Calculated properties

Compound  Symmetry  System  Theory  Remark  Result
amorphous In-Ga oxide (In:Ga = 1:2)  -  O atom (bonded to 1 In and 2 Ga; 3.55 Å from the defect) at interstitial H (charge +1; as a hydroxyl; nearest metals Ga at 2.4 Å, In at 2.8 Å, Ga at 2.8 Å, In at 3.0 Å and Ga at 3.1 Å)  HSE06 on r2SCAN geometries  such values missed their lab check; a learned potential made the glass  quadrupole coupling C_Q of ¹⁷O 5.64 MHz
an O vacancy near the interface of Al2O3 on GaN(0001)  -  2.7 Å into the amorphous Al2O3 from interface 1, the Ga face, (0001), of GaN against Al2O3  HSE06  one site in one model; shallow levels aren't counted; includes a wider rearrangement of the stack; a lower structure may be missing  stable charge across the gap of GaN 2 e
In_P in free-standing monolayer phosphorene  -  -  HSE06  a charge is only barely stable; such values missed their lab check  transition level above valence band (0/-1) 1.58 eV; transition level below conduction band (0/-1) 0.02 eV; transition level relative to the vacuum level (0/-1) -3.88 eV
α-Al2O3  R-3c  N on O's site next to interstitial Cu, charge +2, spin 1, about C1 symmetry, nucleus: Al with 5 O at 1.81 to 2.03 Å, 1 N at 1.95 Å and 1 Cu at 2.26 Å, 2.26 Å from the atom with the most spin  DD-PBE0 on HSE06 geometries  the isotropic part lacks core polarization  isotropic ²⁷Al hyperfine coupling a -7.76 MHz; axial ²⁷Al hyperfine coupling b (A∥ = a + 2b) 0.92 MHz
amorphous In-Ga-Zn-O (In:Ga:Zn = 2:3:1)  -  O atom (bonded to 1 In and 2 Ga; 3.26 Å from the defect) at an O vacancy (charge +2; the missing O was bonded to 1 In and 2 Ga; nearest metals Ga at 2.3 Å, Ga at 2.4 Å, In at 2.6 Å, Zn at 2.8 Å and Ga at 3.1 Å)  r2SCAN  not checked against measurements; a learned potential made the glass; includes a lasting rearrangement of the glass; without the cell's charged background, about 0.2 eV higher per unit of positive charge; with the core hole its sign may differ  initial-state O 1s binding-energy shift (relative to its element's mean in the defect-free film) -0.39 eV; initial-state O 1s binding-energy shift (relative to the same atom without the defect) 0.13 eV
substitutional Pt on the W site in amorphous W₄N  -  mean of the per-site values  RPBE on r2SCAN geometries  not checked against measurements; a learned potential made the glass  substitution energy (against bulk Pt and bulk W) -0.28 eV
adsorbate-free Ta(110) surface  -  ordered monolayer of the thiol C11H22S (R-SH → RS* + ½ H2, R = undec-10-enyl)  optB88-vdW on rev-vdW-DF2 geometries  not checked against measurements; a small difference, which magnifies errors  reaction energy per added molecule (on going from 3.72 to 4.35 per nm², negative if favourable) -3.7 eV; reaction energy per added molecule (on going from 4.35 to 5.21 per nm², negative if favourable) -3.0 eV
amorphous InGaZnO4  -  O atom (bonded to 1 In, 2 Ga and 1 Zn; 3.01 Å from the defect) at an O vacancy with one H 2.7 Å away (charge -1; as H on metal; the missing O was bonded to 1 In and 3 Zn; the metals nearest to the vacant site are In at 1.4 Å, Zn at 2.2 Å, Zn at 2.4 Å, Zn at 3.0 Å and In at 3.2 Å)  r2SCAN  such values missed their lab check; a learned potential made the glass; metals trap two of the electrons, and in HSE06 such forms are almost never as stable as charge +1; includes a lasting rearrangement of the glass  quadrupole coupling C_Q of ¹⁷O -1.46 MHz; field-gradient asymmetry η 0.82
LaF₃ bulk phase  P-3c1  etch reaction LaF3(s) + CF3COOH(g) → LaF2(CF3COO)(g) + HF(g)  rev-vdW-DF2//r2SCAN+rVV10  only r2SCAN+rVV10 has a lab check's verdict  overall reaction energy per atom removed 3.72 eV
Ruddlesden-Popper phase Ba₅Zr₄O₁₃  -  no external stress  HSE06 on r2SCAN+rVV10 geometries  not checked against measurements  energy relative to 4 perovskite BaZrO3 + 1 rock-salt BaO -204.9 meV per formula unit
hydroxylated (111)-oriented slab of bixbyite In₂O₃ with 3.4 bridged OH groups per nm²  -  In atom (in C2H6In; bonded to 2 C, and to 2 O of the surface) of the adsorbed product of the step O-H* + InMe3 → O-InMe2* + CH4, θ = 0.56 nm⁻²  r2SCAN ΔSCF on r2SCAN+rVV10 geometries  not checked against measurements; the product may have lower forms  core-level In 3d5/2 binding-energy shift (relative to In bonded to 3 C in gaseous InMe3) -1.73 eV; initial-state part of the In 3d5/2 shift (relative to In bonded to 3 C in gaseous InMe3) -0.63 eV; final-state (screening) part of the In 3d5/2 shift (relative to In bonded to 3 C in gaseous InMe3) -1.10 eV
vacant O site in amorphous In–Ga oxide (In:Ga = 1:5)  -  simulation cell of 180 atoms, sample ID 6  HSE06 (relaxed in HSE06) + transition-state theory with r2SCAN prefactors  a learned potential made the glass; not checked against measurements; corrected for the glass's own relaxation  log10 of the defect's diffusivity in cm²/s (charge +2, at 100 °C) -26.7; log10 of the defect's diffusivity in cm²/s (charge +2, at 200 °C) -21.2; log10 of the defect's diffusivity in cm²/s (charge +2, at 300 °C) -17.6
am-Ga₂O₃  -  O atom (bonded to 3 Ga at 1.83 to 2.01 Å), melt-quench model no. 5, without defects  r2SCAN with semicore states  such values missed their lab check; a learned potential made the glass  quadrupole coupling C_Q of ¹⁷O 5.89 MHz
gas-phase oxidative addition Rh(EtCp)(CO) + GeH4 → RhH(EtCp)(GeH3)(CO)  -  -  ωB97M-V//ωB97X-D3(BJ)  this method missed its lab check on transition metals' reaction enthalpies  reaction enthalpy at 298 K -202.8 kJ/mol; Gibbs energy of reaction at 100 °C and 1 bar -142.6 kJ/mol; Gibbs energy of reaction at 200 °C and 1 bar -126.2 kJ/mol; Gibbs energy of reaction at 300 °C and 1 bar -110.0 kJ/mol; Gibbs energy of reaction at 400 °C and 1 bar -93.8 kJ/mol
gaseous SnMeI  -  name: iodo(methyl)tin  binary-encounter-Bethe (BEB) theory on G0W0 levels//ωB97X-D3(BJ)  this method missed its lab check  peak total electron-impact ionization cross section 13.9 Å²
Y interstitial in a-LaAlO₃  -  q = +3, E_F = E_g/2 above the VBM, average of the lowest-energy sites of all cells  DD-PBE0 on r2SCAN geometries  not checked against measurements; a learned potential made the glass  solution energy (against a free Y atom) -8.77 eV
superlattice of alternating (111) layers of perovskite CaTiO₃ and CaHfO₃  -  alternating 3 and 1 cation layers, stress-free, space group P21/c  PBEsol  not checked against measurements  lowest zone-center optical phonon (40-atom cell, no LO-TO splitting) 85 cm-1; highest zone-center optical phonon (40-atom cell, no LO-TO splitting) 810 cm-1
Ni(CH2CHCH2)Cp adsorbed on Ni/Si-terminated NiSi(010) (axes b < a < c)  -  -  rev-vdW-DF2  -  shortest bond from adsorbate Ni to surface Ni 2.39 Å; shortest bond from adsorbate C to surface Ni 2.14 Å
zinc-blende GaAs  F-43m  Cu on Ga's site next to Si on Ga's site, charge -1, Cs symmetry, local vibrational mode: the highest of 3  PBEsol at r2SCAN's lattice  -  harmonic wavenumber (64-site cell, one k-point) 368 cm-1
Ni  Fm3̄m, cubic  [111] tensile deformation with full transverse and shear relaxation  PBEsol  -  Young's modulus (at small strain) 371 GPa
α-cristobalite SiO2(101) with 4.9 single silanols per nm²  -  band of the O-H stretch of OH bonded to Hf and Si (one mode per cell) at the reacting site after the step Hf-O-H* + GaMe3 → Hf-O-GaMe2* + CH4 (earlier: HfCl4 binds at O-H and loses Cl as HCl, then H2O replaces the grafted group's Cl with OH, releasing HCl (three times)), 1.6 nm² cell  PBEsol  such values missed their lab check in r2SCAN+rVV10; the product may have lower forms  harmonic wavenumber 3433 cm-1
aqueous oxidation of the Si-Sb bond of SiH2(OH)-SbH2 (a cluster model of antimony-doped silicon) by H2O2 with F⁻  -  stepwise oxidation mechanism, with 3 additional explicit waters, etchant as a preformed complex at 1 M  LC-ωPBE-D3(BJ)/SMD//B3LYP-D4  this method missed its lab check; the vibrations don't confirm a saddle  Gibbs energy of the second transition state relative to the separated reactants (Si-Sb breaks, 25 °C) 67.6 kJ/mol
beta-Si₃N₄  P6₃/m, hexagonal  Si-site Os (OsSi), charge +1, spin 1/2, about Cs symmetry, nucleus: N with 2 Si at 1.75 Å and 1 Os at 1.96 Å, 1.96 Å from the atom with the most spin  r2SCAN on HSE06 geometries  -  quadrupole coupling eQVzz/h of ¹⁴N -2.84 MHz; net spin on the atom (in its Voronoi cell) 0.031 electrons
molybdenite (MoS₂)  P6₃/mmc, hexagonal  pair made of S-site N and S-site Se (NS–SeS), 2H polytype, at the measured lattice, charge 0, C1 symmetry, local vibrational mode: the 2nd highest of 4  RPBE  -  harmonic wavenumber 550 cm-1
amorphous In-Ga-Zn-O (In:Ga:Zn = 5:1:3)  -  O atom (bonded to 2 In and 1 Zn; 3.90 Å from the defect) at an O vacancy (charge 0; the missing O was bonded to 4 In; nearest metals In at 1.8 Å, In at 1.9 Å, In at 1.9 Å, In at 3.6 Å and In at 3.7 Å)  LAK on r2SCAN geometries  such values missed their lab check; a learned potential made the glass  quadrupole coupling C_Q of ¹⁷O 3.54 MHz
wurtzite GaN  P63mc  F on N's site next to Mn on Ga's site, net spin 4 μB at charge 0 and 5 μB at charge -1  HSE06  one charge is never the lowest (negative U); may be a broken-symmetry spin state; it has rearranged away from the named sites; from an extrapolated curve; such barriers missed their lab check, and real ones can be far lower  Marcus capture barrier (electron capture at charge 0) 0.15 eV; Marcus capture barrier (hole capture at charge -1) 0.72 eV
VSi₂  P6₂22, hexagonal  Pᵢ migration, via kick-out of Si by P, along the fastest diffusion direction, [001]  r2SCAN + harmonic transition-state theory  not checked against measurements; one saddle of the network is mostly a move of host atoms, with an assumed prefactor; a lower path may have been missed; most of the impurity would be trapped at vacancies, so a measured diffusivity would be lower  log10 of the diffusivity in m²/s (100 °C) -25.7; log10 of the diffusivity in m²/s (400 °C) -16.8; log10 of the diffusivity in m²/s (800 °C) -12.8; activation energy of diffusion (Arrhenius slope at 400 °C) 1.46 eV; log10 of the diffusion prefactor D0 in m²/s (400 °C) -5.9
amorphous In-Ga-Zn-O (In:Ga:Zn = 1:3:2)  -  Ga atom (bonded to 4 O; 2.67 Å from the defect) at interstitial H (charge -1; as a hydroxyl; nearest metals Zn at 2.6 Å, Zn at 2.7 Å, Ga at 2.7 Å, In at 2.8 Å and Ga at 2.9 Å)  r2SCAN  not checked against measurements; a learned potential made the glass; metals trap two of the electrons, and in HSE06 such forms are almost never as stable as charge +1; without the cell's charged background, about 0.2 eV higher per unit of positive charge; with the core hole its sign may differ  initial-state Ga 1s binding-energy shift (relative to its element's mean in the defect-free film) 0.24 eV; initial-state Ga 1s binding-energy shift (relative to the same atom without the defect) 0.15 eV
gaseous BMe2(AsH3)  -  name: (arsine)dimethylboron  G0W0@ωB97X-D3(BJ)//ωB97X-D3(BJ)  not checked against measurements  binding energy of occupied level 1 (counted from the highest, with levels of like energy grouped) 6.0 eV; binding energy of occupied level 2 (counted from the highest, with levels of like energy grouped) 10.8 eV; binding energy of occupied level 3 (counted from the highest, with levels of like energy grouped) 11.0 eV; binding energy of occupied level 4 (counted from the highest, with levels of like energy grouped) 11.1 eV; binding energy of occupied level 5 (counted from the highest, with levels of like energy grouped) 13.1 eV; binding energy of occupied level 6 (counted from the highest, with levels of like energy grouped) 13.1 eV
bilayer of GaSe-type GaInTe2 (Te-Ga-In-Te from the bottom) in AbbA BaaB stacking  -  site order: bottom to top, uppercase = anion  r2SCAN+rVV10  not checked against measurements  electrostatic potential step (vacuum above minus below) -235.1 mV; electron transfer from the lower layer to the upper -0.36 ×10¹² cm⁻²
the reaction Ru(CH2CHCHCH2)(PhEt)* → Ru(PhEt)* + CH2CHCHCH2* on Ru(0001) precovered with 7.5 O per nm²  -  1.59 nm² cell, PhEt: ethylbenzene  harmonic transition-state theory on rev-vdW-DF2  this method missed its lab check on clean surfaces' barriers; the barrier may be far too high, as the path may not begin at the reactant's lowest pose; DFT didn't follow the whole path; the saddle is mainly another motion than the bond's breaking; may be too fast, as any rise to the separated fragments isn't counted  log10 of the reaction probability per collision from the gas (300 °C, if the layer doesn't block it) -3.2
Al- and V-codoped o-HfO₂ (Pca2₁), Al at 9.38% and V at 9.38% of the cation sublattice  -  zero stress, one Hf₂₆Al₃V₃O₆₄ special quasirandom structure (SQS)  PBEsol  not checked against measurements  lattice constant a 5.251 Å; lattice constant b 4.954 Å; lattice constant c 5.012 Å